Simulation summary

compound  space group  theory  remark  formation energy [eV/atom]
RuCo6Rh2  Immm  r2SCAN  doubtful: it includes the strain energy of another functional's geometry  0.33